First-principles data

enargite-type Cu3SbS4 was studied in DFT (LDA), where its density of states within about 0.4 eV of the Fermi level equals 0.252 states/eV per atom.
Within DFT-HSE06, In5RhSc [P4/mmm, No. 123] is found to have a density of states within about 0.4 eV of the Fermi level of 0.280 states/eV per atom.
A Ce atom occupying a Ti lattice site in rocksalt TiN [Fm-3m, No. 225] (1 in 16) was studied in PBEsol+U, where its density of states within about 0.4 eV of the Fermi level equals 0.416 states/eV per atom.
Within DFT-HSE06, Re substituting for Ta in A15 Ta3Au [Pm-3n] (1 in 24) is found to have a density of states within about 0.4 eV of the Fermi level of 0.828 states/eV per atom.
A Bi atom occupying a Cu lattice site in Cu2CaO3 [Pmmn, No. 59] (1 in 16) was studied in SOGGA, where its density of states within about 0.4 eV of the Fermi level equals 0.306 states/eV per atom.
Co substituting for Ag in B11 TiAg [P4/nmm] (1 in 16) was studied in DFT-PBEsol, where its density of states within about 0.4 eV of the Fermi level equals 0.611 states/eV per atom.
Within DFT-r2SCAN, a Zn atom occupying a Cu lattice site in SnCuHf [P31m, No. 157] (1 in 9) is found to have a density of states within about 0.4 eV of the Fermi level of 0.426 states/eV per atom.
YCaSeS [R3m, No. 160] was studied in DFT-r2SCAN, where its density of states within about 0.4 eV of the Fermi level equals 0.346 states/eV per atom.
A Hf atom occupying a Mn lattice site in D019 GaMn3 [P63/mmc, No. 194] (1 in 18) was studied in DFT-HSE06 (remark: not the ground state), where its density of states within about 0.4 eV of the Fermi level equals 0.397 states/eV per atom, its spin polarisation near the Fermi level equals -38.65 %, its net spin moment of the cell equals 71.11 μB and its largest spin moment on one atom equals 4.397 μB.
Within HISS, AgZnPd10 [C2/m, No. 12] is found to have a density of states within about 0.4 eV of the Fermi level of 0.704 states/eV per atom and an energy of mixing from Pd5Zn and Pd5Ag in the C2/m structure of -4.326 meV/atom.
A neutral Ga-on-Ge antisite defect in GaRh2LaGe [I4mm, No. 107] (25-atom cell) was studied in DFT-r2SCAN, where its density of states within about 0.4 eV of the Fermi level equals 0.472 states/eV per atom.
A neutral Zr vacancy (site 1 of 2) in NbZr4N5 [R-3m, No. 166] (30-atom cell) was studied in DFT-r2SCAN (remark: doubtful: the average over energy may be far from the value at the Fermi level itself, and can even change the other way), where its density of states within about 0.4 eV of the Fermi level equals 0.314 states/eV per atom.
Within DFT-PBEsol, Ru5NiPt2 [C2/m] is found to have a density of states within about 0.4 eV of the Fermi level of 1.204 states/eV per atom and an energy of mixing from Ru5Pt3 and Ru5Ni3 in the C2/m structure of 13.81 meV/atom.
The neutral H interstitial in Si4Sn3Ge [P-43m, No. 215] (32-atom cell) was studied in DFT-PBEsol, where its density of states within about 0.4 eV of the Fermi level equals 0.157 states/eV per atom.
Within DFT (LDA), AlCo3Si5 [C2/c, No. 15] is found to have a density of states within about 0.4 eV of the Fermi level of 0.491 states/eV per atom.
Within DFT-r2SCAN, Mn8Ge [I4/mmm, No. 139] is found to have a density of states within about 0.4 eV of the Fermi level of 1.104 states/eV per atom.